Relaxed structures from a DFT study of interstitial H near the interface of SiO2 on Si(111)

They can include metastable forms and reference structures, such as a clean host or a free molecule. Learned potentials proposed many of the starting structures, and made any amorphous part.

A periodic cell (H13O170Si364, net moment 1 μB), relaxed in HSE06:
547
Lattice="11.5491 13.3358 0 -11.5491 13.3358 0 -0.2515 0.7446 30.4363" pbc="T T T"
Si -2.006 3.618 0.56
Si -3.943 13.533 0.637
Si -2.003 16.954 0.551
Si -0.105 0.284 0.7
Si 0.024 6.903 0.737
Si 3.747 6.93 0.727
Si -5.947 10.334 0.694
Si -1.966 10.259 0.678
Si 1.833 10.288 0.71
Si 5.601 10.341 0.682
Si 7.608 13.546 0.658
Si -0.108 13.621 0.7
Si 0.03 20.237 0.723
Si 3.757 20.27 0.739
Si -1.961 23.601 0.664
Si 1.866 23.624 0.711
Si 1.956 3.455 0.752
Si -7.771 13.731 0.794
Si 3.777 13.731 0.795
Si 1.957 16.791 0.751
Si -5.877 16.933 0.82
Si 5.675 16.936 0.837
Si -3.932 20.191 0.846
Si -3.932 6.856 0.856
Si 7.59 9.175 1.337
Si -0.088 2.508 1.447
Si -3.96 9.171 1.357
Si -9.696 12.524 1.447
Si 1.849 12.524 1.446
Si -3.901 15.788 1.369
Si -0.088 15.844 1.445
Si 7.649 15.802 1.408
Si 1.893 5.722 1.487
Si -1.939 5.802 1.484
Si -0.06 9.14 1.495
Si -7.796 9.154 1.525
Si 3.737 9.161 1.484
Si -5.875 12.524 1.507
Si -2.008 12.475 1.473
Si 5.673 12.527 1.509
Si 9.543 12.476 1.473
Si -1.935 19.139 1.471
Si 1.898 19.059 1.484
Si -0.042 22.483 1.457
Si -5.891 19.154 1.57
Si 5.663 19.156 1.588
Si -7.726 15.841 1.761
Si 3.821 15.841 1.764
Si 7.616 9.165 3.735
Si -3.904 15.782 3.748
Si -0.078 2.494 3.823
Si -1.965 5.801 3.84
Si 1.869 5.776 3.849
Si -0.074 9.141 3.844
Si -3.934 9.16 3.758
Si 3.752 9.163 3.823
Si -9.701 12.5 3.818
Si -2.002 12.479 3.829
Si 1.846 12.5 3.818
Si 9.548 12.482 3.828
Si -0.078 15.829 3.82
Si 7.646 15.808 3.794
Si -1.96 19.135 3.823
Si 1.873 19.112 3.846
Si -0.052 22.489 3.8
Si -7.775 9.152 3.869
Si -5.86 12.496 3.86
Si 5.688 12.499 3.86
Si -5.869 19.156 3.897
Si 5.684 19.159 3.917
Si -7.757 15.824 4.048
Si 3.79 15.825 4.052
Si -3.908 18.005 4.537
Si -1.991 21.391 4.534
Si -3.908 4.698 4.603
Si -0.059 4.696 4.65
Si -2.015 8.041 4.595
Si 1.851 8.017 4.609
Si -5.836 8.06 4.635
Si 5.69 8.073 4.573
Si -7.788 11.383 4.636
Si -3.928 11.365 4.604
Si -0.072 11.373 4.61
Si 3.761 11.382 4.63
Si 7.621 11.365 4.596
Si -1.994 14.704 4.606
Si 9.557 14.705 4.614
Si -0.058 18.032 4.641
Si 1.85 21.353 4.608
Si -0.072 24.709 4.604
Si 3.778 4.722 4.721
Si -9.723 14.701 4.663
Si -5.803 14.702 4.67
Si 1.825 14.7 4.664
Si 5.744 14.703 4.677
Si 3.778 18.058 4.729
Si 5.665 8.081 6.91
Si -3.91 17.982 6.876
Si -1.956 21.404 6.886
Si -3.91 4.707 6.961
Si -0.064 4.703 6.997
Si 3.778 4.714 7.047
Si -2.005 8.04 6.967
Si 1.857 8.027 6.965
Si -5.837 8.055 6.99
Si -7.782 11.379 6.996
Si -3.92 11.364 6.967
Si -0.077 11.373 6.968
Si 3.771 11.374 6.992
Si 7.629 11.364 6.959
Si -9.718 14.696 7.019
Si -5.821 14.701 7.016
Si -1.997 14.706 6.971
Si 1.832 14.695 7.019
Si 5.727 14.698 7.019
Si 9.553 14.704 6.975
Si -0.062 18.038 6.989
Si 1.85 21.363 6.965
Si -0.08 24.705 6.966
Si 3.779 18.051 7.054
Si -3.92 20.258 7.352
Si -1.993 16.934 7.749
Si -0.093 0.244 7.789
Si -1.996 3.594 7.755
Si 1.849 3.589 7.792
Si -3.922 6.928 7.771
Si -0.07 6.934 7.758
Si 3.788 6.939 7.776
Si 1.84 10.249 7.751
Si -5.846 10.274 7.774
Si -1.995 10.261 7.765
Si 5.711 10.272 7.771
Si -7.769 13.602 7.787
Si -3.905 13.58 7.774
Si -0.093 13.583 7.788
Si 3.781 13.597 7.787
Si 7.643 13.576 7.774
Si -5.826 16.938 7.763
Si 1.849 16.925 7.791
Si 5.726 16.932 7.765
Si -0.075 20.264 7.755
Si 3.782 20.281 7.777
Si -2.002 23.595 7.763
Si 1.836 23.585 7.751
H -3.94 20.251 8.96
Si -1.997 3.6 10.103
Si 1.854 3.595 10.137
Si -3.925 6.933 10.136
Si -0.06 6.935 10.118
Si 3.785 6.939 10.125
Si 1.83 10.244 10.105
Si -5.845 10.272 10.13
Si -1.993 10.266 10.131
Si 5.7 10.267 10.132
Si -3.917 13.578 10.124
Si -0.099 13.584 10.146
Si 7.632 13.574 10.124
Si 11.45 13.58 10.147
Si -5.81 16.934 10.11
Si -2.005 16.937 10.101
Si 1.848 16.931 10.136
Si 5.732 16.931 10.108
Si -0.066 20.278 10.117
Si 3.78 20.269 10.123
Si -1.992 23.596 10.133
Si 1.83 23.58 10.105
Si -7.771 13.604 10.154
Si 3.778 13.6 10.154
Si -3.928 20.272 10.628
Si -0.086 2.483 10.887
Si -1.984 5.828 10.884
Si 1.867 5.819 10.916
Si -0.086 9.142 10.945
Si -7.782 9.158 10.879
Si -3.915 9.164 10.916
Si 3.766 9.159 10.887
Si -9.71 12.461 10.885
Si -5.841 12.486 10.936
Si 1.839 12.46 10.885
Si 5.708 12.484 10.939
Si -3.901 15.799 10.895
Si -0.091 15.822 10.889
Si 7.648 15.799 10.887
Si -7.744 15.854 10.895
Si 3.801 15.851 10.89
Si 5.694 19.143 10.91
Si 1.86 19.155 10.913
Si 7.633 9.225 10.998
Si -2.019 12.477 10.963
Si 9.528 12.474 10.966
Si -5.905 19.114 10.992
Si -1.937 19.136 10.958
Si -0.085 22.479 10.952
Si -0.082 2.487 13.229
Si -1.968 5.833 13.23
Si 3.761 9.154 13.226
Si -9.722 12.444 13.229
Si 1.83 12.443 13.229
Si -3.887 15.797 13.242
Si -0.082 15.822 13.232
Si 7.662 15.797 13.233
Si -7.734 15.881 13.244
Si 3.816 15.88 13.236
Si 3.76 22.49 13.217
Si 1.877 5.815 13.28
Si -0.101 9.132 13.322
Si -3.912 9.168 13.276
Si -5.846 12.489 13.3
Si -2.046 12.486 13.336
Si 5.705 12.489 13.307
Si 9.5 12.487 13.343
Si -5.886 19.118 13.329
Si 5.688 19.131 13.268
Si -1.944 19.154 13.286
Si 1.876 19.152 13.276
Si -3.913 22.533 13.337
Si -0.102 22.469 13.33
Si -9.663 14.707 13.84
Si 1.887 14.706 13.837
Si -3.885 4.696 13.929
Si -5.855 8.044 13.942
Si -3.885 18.03 13.943
Si -0.055 4.704 14.02
Si 5.693 8.046 13.959
Si -7.783 11.359 14.023
Si 3.767 11.359 14.026
Si -5.833 14.74 14.026
Si 5.717 14.742 14.023
Si -2.038 8.013 14.13
Si 1.865 8.035 14.053
Si -0.119 11.371 14.068
Si -1.975 14.722 14.116
Si 9.574 14.725 14.114
Si -0.031 18.026 14.06
Si -2.035 21.351 14.146
Si 1.866 21.371 14.051
Si -0.12 24.709 14.069
Si -3.961 11.356 14.183
Si 7.587 11.381 14.231
Si -7.802 18.053 14.226
Si 3.771 18.066 14.18
Si -9.623 14.685 16.123
Si 1.926 14.685 16.119
Si 7.69 17.996 16.241
Si -5.86 8.043 16.257
Si 5.686 8.045 16.273
Si -3.861 17.991 16.254
Si -0.022 4.714 16.366
Si 1.876 8.037 16.405
Si -7.817 11.345 16.367
Si 3.734 11.346 16.371
Si -0.179 11.363 16.425
Si -5.837 14.749 16.368
Si 5.713 14.751 16.367
Si -0.009 18.043 16.398
Si 1.876 21.373 16.403
Si -0.18 24.701 16.425
Si -2.076 7.949 16.525
Si -1.945 14.744 16.507
Si 9.602 14.747 16.506
Si -2.074 21.286 16.539
Si -4.008 11.333 16.602
Si 7.541 11.348 16.639
Si 3.771 18.073 16.624
Si -7.79 18.067 16.658
Si -7.753 13.584 17.026
Si 3.796 13.588 17.024
Si -4.102 6.791 17.149
Si 1.764 10.275 17.094
Si -11.482 13.626 17.062
Si 0.07 13.624 17.059
Si 1.761 23.611 17.092
Si 1.809 3.451 17.16
Si -1.934 3.683 17.231
Si -0.043 6.928 17.168
Si -3.94 13.643 17.168
Si 7.609 13.655 17.186
Si 1.825 16.784 17.163
Si -5.753 16.978 17.165
Si -1.933 17.014 17.241
Si 5.799 16.983 17.151
Si -4.102 20.125 17.157
Si -0.038 20.264 17.176
Si 3.847 7.055 17.315
Si -5.996 10.156 17.268
Si -2.066 10.168 17.304
Si 5.552 10.161 17.283
Si 3.851 20.392 17.302
Si -2.063 23.507 17.315
H -7.809 13.618 18.505
H 3.74 13.626 18.503
O -11.008 13.794 18.641
O 0.551 13.792 18.636
O 1.509 2.994 18.733
O -4.64 6.471 18.699
O 1.651 10.304 18.725
O 1.55 16.319 18.738
O -4.64 19.802 18.707
O 1.644 23.641 18.723
O -4.12 13.86 18.791
O 7.431 13.89 18.809
O -5.405 17.211 18.77
O 6.138 17.22 18.757
O -1.821 3.916 18.868
O 4.129 7.453 18.916
O -6.306 9.852 18.88
O 5.234 9.858 18.893
O -1.823 17.245 18.879
O 4.133 20.787 18.904
O -2.014 9.962 18.951
O -1.997 23.299 18.961
Si 0.17 6.824 19.497
Si -10.355 14.966 19.548
Si 1.207 14.958 19.548
Si 0.173 20.16 19.504
Si 6.561 18.515 19.643
Si -4.985 18.511 19.652
Si -7.011 8.733 19.849
H 1.216 5.845 19.871
Si 4.534 8.734 19.86
H 1.215 19.179 19.882
O -1.287 6.272 20.042
O -1.287 19.609 20.041
O 0.606 8.286 20.105
Si 1.614 9.564 20.149
O -3.578 11.68 20.101
O 7.978 11.686 20.087
O 0.609 21.621 20.113
Si 1.615 22.901 20.148
Si -2.026 4.826 20.204
Si -3.521 13.286 20.159
Si 8.03 13.292 20.167
Si -2.024 18.162 20.21
O -2.008 13.792 20.344
O -9.008 14.432 20.261
O 2.543 14.412 20.271
Si -2.653 10.387 20.373
O 9.542 13.796 20.359
Si -2.648 23.729 20.375
O -3.618 4.917 20.453
O 3.139 9.199 20.53
O -3.615 18.252 20.463
O 3.143 22.538 20.517
O 0.132 1.9 20.727
O 0.134 15.234 20.716
O -6.236 18.712 20.673
O 5.316 18.713 20.67
O -3.566 9.244 21.048
O -3.566 22.588 21.046
O -6.018 8.496 21.128
O 5.532 8.497 21.135
O 1.11 10.65 21.22
O 1.11 23.987 21.22
O -1.5 10.721 21.43
O -4.349 13.818 21.402
O 7.201 13.802 21.418
Si -0.909 14.229 21.433
Si 10.642 14.23 21.447
O -1.503 24.066 21.439
O -1.42 4.154 21.521
O -6.785 14.722 21.545
O 4.767 14.722 21.548
O -1.409 17.496 21.525
Si -8.381 14.799 21.695
Si 3.17 14.79 21.7
O -0.157 12.899 21.943
Si -4.837 9.156 22.045
Si 6.715 9.16 22.047
Si -0.123 11.289 22.019
Si -0.12 24.626 22.024
O -0.152 26.237 21.951
O -8.831 16.294 22.132
O 2.716 16.285 22.133
Si -6.359 18.847 22.281
Si 5.192 18.843 22.279
Si -5.52 14.214 22.394
Si 6.028 14.211 22.402
O 1.389 6.82 22.592
O -5.243 10.616 22.61
O 6.307 10.62 22.611
O -1.53 15.116 22.643
O 1.391 20.155 22.594
O -4.911 6.087 22.68
O 10.024 15.118 22.658
O -4.911 19.427 22.676
O 3.942 6.441 22.762
O -8.903 13.775 22.843
O 3.943 19.772 22.761
Si -1.116 3.348 22.87
O 2.651 13.768 22.85
Si -1.115 16.678 22.869
H 0.609 7.227 22.966
H 0.615 20.571 22.968
O -6.429 17.441 23.073
O 5.122 17.436 23.07
O 0.425 3.44 23.241
O 0.425 16.76 23.248
O -5.963 12.972 23.293
O 5.574 12.974 23.301
O -4.438 8.397 23.439
O -4.958 15.34 23.387
O 6.594 15.337 23.392
O -4.43 21.735 23.438
Si 1.988 3.388 23.518
O 0.005 10.832 23.549
Si 1.989 16.717 23.52
Si 2.553 6.34 23.612
Si 2.555 19.672 23.611
O 0.012 24.166 23.552
Si -5.508 11.561 23.887
Si 6.037 11.562 23.888
Si -4.52 6.888 24.009
Si -4.516 20.225 24.005
O -1.856 4.016 24.124
O 2.45 4.806 24.069
Si -5.561 16.612 24.147
Si 5.99 16.611 24.148
O -1.858 17.342 24.122
O 2.448 18.137 24.065
Si -9.279 14.04 24.404
Si 2.271 14.036 24.408
O -3.124 6.324 24.633
O -3.121 19.656 24.627
O -10.794 13.593 24.677
O 0.754 13.595 24.677
O -9.207 15.629 24.651
O 2.348 15.625 24.654
O 4.816 11.044 24.801
O -6.729 11.051 24.803
O -4.328 17.394 24.801
O 7.223 17.395 24.803
O 2.295 10.873 24.949
O -4.216 11.742 24.86
O 7.329 11.751 24.859
H -1.689 13.1 24.891
H 9.862 13.098 24.892
O 2.367 7.142 25.015
Si 0.716 10.576 24.962
O 2.375 20.475 25.014
Si 0.722 23.914 24.965
O 2.3 24.214 24.954
Si -2.906 4.759 25.065
Si -2.905 18.091 25.061
O -5.741 19.964 25.052
O 5.806 19.963 25.059
O 0.578 9.015 25.296
O -8.239 13.247 25.349
O 0.588 22.352 25.297
O 3.306 13.24 25.356
O -6.528 16.197 25.37
O 5.021 16.197 25.369
Si -8.002 11.664 25.584
Si 3.543 11.656 25.582
Si -0.434 13.059 25.637
Si -0.433 26.395 25.638
O 0.008 11.543 26.043
O 0.011 24.879 26.046
Si 1.466 7.932 26.096
Si 1.472 21.264 26.094
Si -4.013 11.978 26.452
Si 7.532 11.969 26.453
O -2.457 4.644 26.615
O -2.458 17.975 26.61
Si -5.813 19.614 26.635
Si 5.736 19.609 26.642
O -4.035 13.546 26.828
O -2.614 11.303 26.909
O 8.934 11.291 26.897
O 7.507 13.53 26.854
Si -6.457 16.598 26.933
Si 5.091 16.594 26.933
O 0.34 7.131 26.967
O -0.573 13.957 26.959
O 10.975 13.962 26.957
O 5.798 18.048 27.036
O -5.753 18.054 27.033
O 0.341 20.461 26.955
O -4.508 7.028 27.172
O 2.465 8.588 27.188
O 3.759 11.441 27.173
O -7.787 11.452 27.176
O -4.51 20.373 27.164
O 2.467 21.915 27.194
O 4.366 6.812 27.262
O 6.359 11.236 27.254
O -5.188 11.264 27.268
O 4.367 20.138 27.276
O -7.907 16.66 27.611
O 3.639 16.659 27.61
O -5.622 15.474 27.722
O 5.921 15.468 27.722
O -0.615 3.148 27.802
O -0.923 9.373 27.796
O -3.056 15.739 27.816
O 8.488 15.739 27.799
O -0.609 16.481 27.792
O -0.918 22.705 27.795
Si -2.128 3.702 27.891
O -9.975 15.119 27.931
O 1.575 15.113 27.934
Si -2.121 17.037 27.888
Si -0.022 1.66 28.049
Si 3.753 8.081 28.025
O -6.664 9.233 28.019
Si -6.535 10.837 28.003
Si 5.012 10.835 28.003
Si -4.244 14.684 27.954
Si 7.302 14.685 27.962
Si -0.021 14.994 28.048
Si 3.762 21.42 28.025
O -2.08 7.052 28.101
Si -0.643 7.789 28.08
O 4.874 9.232 28.055
Si -2.24 10.273 28.094
O -2.079 20.385 28.087
Si -0.641 21.118 28.07
Si -2.235 23.607 28.089
Si -3.575 7.629 28.304
O -3.479 9.238 28.253
Si -3.573 20.963 28.298
O -3.473 22.572 28.262
Si -8.855 15.975 28.71
Si 2.695 15.974 28.711
O -2.327 4.415 29.336
O -2.31 17.761 29.328
O -4.24 14.052 29.438
O -0.447 1.085 29.495
O 0.006 7.621 29.541
O 3.368 7.662 29.523
O -2.076 11.093 29.471
O -6.481 11.343 29.525
O 5.079 11.372 29.514
O 7.314 14.084 29.457
O -0.451 14.424 29.495
O 0.013 20.94 29.528
O 3.392 21.028 29.534
O -2.073 24.443 29.456
O 1.992 3.815 29.597
O -8.037 14.915 29.632
O 3.514 14.916 29.634
O 1.992 17.15 29.596
O -4.262 7.229 29.691
H 1.569 11.01 29.655
O -4.259 20.554 29.682
H 1.657 24.345 29.657
H -6.301 17.693 29.779
H 5.265 17.696 29.793
